We ran ωB97M-V without VV10//ωB97X-D3(BJ) on gaseous TaF3 (name: tantalum trifluoride) (remark: not checked against measurements) and found that its mean static electronic polarizability is 7.23 Å³.
We ran rev-vdW-DF2 on subsurface interstitial N under the Al-terminated RuAl(100) surface (the most weakly bound atom of an adsorbed layer of 5.6 N atoms/nm² (4 per cell), with the others left on the surface, most stable site 2.15 to 4.3 Å deep) (remark: this method missed its lab check on pure metals) and found that its energy relative to N on the surface is 1.08 eV.
When an N atom (in C6H18HfN3; bonded to 2 H and Hf; accepting an H bond from O) of the adsorbed product of the step O-Hf(NEtMe)3* + NH3 → O-Hf(NH2)(NEtMe)2* + HNEtMe (earlier: Hf(NEtMe)4 binds at O-H and loses NEtMe as HNEtMe) on silanol-terminated SiO2 (α-cristobalite, (101) face) with 4.9 single ≡Si–OH sites per nm² (adsorbate coverage of 0.61 per nm²) is calculated with r²SCAN on r²SCAN+rVV10 geometries (remark: the product may have lower forms), the Bader charge of N (ground state) is -1.40 e, the Bader charge of N (with the core hole, counting its charge) is -1.30 e and the adsorbate's gain of Bader electrons with the core hole (which overstates the charge transfer) is 0.15.
When the reaction SiH2Cl2(g) → SiH2Cl* + Cl* (dissociative adsorption; SiH2Cl goes to the Ge atom and Cl to the Si atom) at the two atoms of one dimer (bare Si and bare Ge) on H-terminated Si0.5Ge0.5(001)-(2×1) apart from the reaction site, pseudomorphically strained to Si (−2.0%) (in-plane supercell area 2.36 nm²) is calculated with r²SCAN+rVV10 (remark: one random arrangement of the alloy), the zero-point correction to the activation barrier (from the adsorbed state) is -0.01 eV, the zero-point correction to the transition-state energy (relative to the separated reactants) is 0.00 eV, the zero-point correction to the adsorption energy before reaction is 0.01 eV and the zero-point correction to the reaction energy (from the separated reactants to the product) is 0.02 eV.
When a chlorine dopant on a carbon site (Cl_C) in 3C-SiC (space group F-43m) (defects of charge +3 at 1 × 10²⁰ cm⁻³, no scattering by free electrons or holes) is calculated with PBEsol (partly with r²SCAN force constants) + T-matrix and Boltzmann transport (remark: the same calculation in r2SCAN missed its lab check on dopants that give free carriers; may not be converged in the phonon mesh; from a small supercell, whose images affect the defect strongly), the lattice thermal conductivity at 300 K (with only the defect's mass change) is 350 W/(m K).
When the carbon-vacancy pair (C_Si–V_Si) in diamond cubic Si (spin-polarized, total moment 0 μB at charge state 0 and 1 μB at charge state -1) is calculated with r2SCAN meta-GGA (remark: the spin is unsure; may be a broken-symmetry spin state; such energies were too low in their lab check), the vertical emission energy if radiative (electron capture at charge 0) is 0.28 eV, the vertical photoionization energy (electron release from charge -1) is 0.44 eV, the vertical emission energy if radiative (hole capture at charge -1) is 0.34 eV and the vertical photoionization energy (hole release from charge 0) is 0.50 eV.
When the gas-phase DEA reaction SiFCl3 + e⁻ → SiCl3⁻ + F is calculated with ωB97M-V//ωB97X-D3(BJ) (remark: not checked against measurements), the thermochemical threshold energy at 0 K is 3.61 eV.
When an O vacancy near the interface of SiO2 on Si(001) (5.9 Å into the amorphous SiO2 from interface 1, total charge 0, reaction: Si-Si + HF → Si-F + H-Si) is calculated with RPBE (remark: one path at one site in one model; not checked against measurements), the forward barrier is 0.60 eV, the reverse barrier is 2.33 eV and the reaction energy (final less initial state) is -1.73 eV.
When gaseous SeHI⁻ (doublet, anion of: hydridoiodoselenium) is calculated with ωB97X-D3(BJ), the Se-H distance is 1.462 Å, the Se-I distance is 3.055 Å and the H-Se-I angle is 86 degrees.
When an O atom (bonded to 3 In and 1 Zn; 2.66 Å from the defect) at an O vacancy holding one H (charge -1; as H on metal; the missing O was bonded to 2 In and 2 Zn; nearest metals Ga at 1.6 Å, In at 1.6 Å, Zn at 2.1 Å, Ga at 3.2 Å and Zn at 3.4 Å) in amorphous multicomponent oxide with In, Ga and Zn cations in a mole ratio of 3:1:1 is calculated with r2SCAN meta-GGA (remark: not checked against measurements; a learned potential made the glass; it may ionize in a larger cell; metals trap two of the electrons, and in HSE06 such forms are almost never as stable as charge +1; without the cell's charged background, about 0.2 eV higher per unit of positive charge; with the core hole its sign may differ), the initial-state O 1s binding-energy shift (relative to its element's mean in the defect-free film) is -0.30 eV and the initial-state O 1s binding-energy shift (relative to the same atom without the defect) is -0.04 eV.
We ran r²SCAN-D4//ωB97X-D3(BJ) on the gas-phase dissociative electron attachment e⁻ + GeOF2 → GeF2⁻ + O (remark: not checked against measurements) and found that its thermochemical threshold energy at 0 K is 2.19 eV.
We ran r²SCAN ΔSCF on r²SCAN+rVV10 geometries on a C atom (in C6H5S; bonded to H and 2 C) of reacted PhSH (split into C6H5S (on Ru) and H (on Ru)) on clean Ru(0001) (adsorbate coverage of 0.99 per nm²) (remark: not checked against measurements; other products may be lower) and found that its core-level C 1s binding-energy shift (relative to C bonded to H and 2 C in gaseous PhSH, 1.39 and 1.40 Å from its heavy neighbours, after adding the adsorbate-free surface's work function) is -0.73 eV, its initial-state part of the C 1s shift (relative to C bonded to H and 2 C in gaseous PhSH, 1.39 and 1.40 Å from its heavy neighbours, after adding the adsorbate-free surface's work function) is 2.19 eV and its final-state (screening) part of the C 1s shift (relative to C bonded to H and 2 C in gaseous PhSH, 1.39 and 1.40 Å from its heavy neighbours, after adding the adsorbate-free surface's work function) is -2.92 eV.
We ran transition-state theory on rev-vdW-DF2//r²SCAN+rVV10 on the reaction Ru(tmm)(CO)3 → Ru(tmm)(CO)2* + CO (Ru(tmm)(CO)3 = tricarbonyl(trimethylenemethane)ruthenium) at a full inhibitor layer of butylphosphonic acid (bound by BuPO3H2 + OH* → PC4H10O3* + H2O; 4.5 per nm²), less one molecule per cell, on hydroxylated monoclinic ZrO2(-111), with 4.5 bridging OH per nm² (1.33 nm² cell, gas at 10 Pa) (remark: not checked against measurements; a surface atom is drawn up, over an unknown barrier; from a constrained structure, not a true saddle; the reference layer relaxed to a lower form; with estimated vibrations) and found that its log10 of the rate constant of the reaction from the adsorbed state in s⁻¹ (250 °C) is -49.0.
We ran LAK on r²SCAN geometries on an In atom (bonded to 6 O; 3.51 Å from the defect) at an O vacancy (charge +2; the missing O was bonded to 1 In, 1 Ga and 2 Zn; nearest metals Zn at 2.2 Å, In at 2.5 Å, Ga at 2.7 Å, Zn at 3.0 Å and In at 3.5 Å) in amorphous InGaZnO4 cooled from the melt at 3 K/ps (remark: such values missed their lab check, which had only other elements; a learned potential made the glass; includes a lasting rearrangement of the glass) and found that its quadrupole coupling C_Q of ¹¹⁵In is 93 MHz.
When Si–O bond scission in Si(CH3)3-OSiH3, a molecular model of low-k organosilicate glass, via acidic hydrolysis with H3O⁺ in water (1 M etchant, +3 explicit H2O, direct reaction, no adduct formed) is calculated with ωB97M-V/C-PCM//B3LYP-D4 (remark: this method missed its lab check; the change with temperature is unreliable; probably too high, as the hydronium must stay beside the bond), the log10 of the Eyring rate per bond in s⁻¹ (80 °C, 1 mol/L of etchant) is -3.0 and the log10 of the Eyring rate per bond in s⁻¹ (160 °C, 1 mol/L of etchant) is -1.5.
We ran rev-vdW-DF2 on splitting of HCOOH* into co-products HCO* and OH* on the (0001) face of cobalt (remark: this method missed its lab check; the barrier may be far too high, as the path may not begin at the reactant's lowest pose) and found that its activation barrier from the adsorbed reactant is 0.64 eV and its energy of the transition state relative to the gas-phase reactant is -0.01 eV.